formula, symmetry, theory, enthalpy of formation [eV per atom]
Al3GaN2PAs, "Cm, monoclinic", SevenNet-l3i5 (machine-learned potential), -0.59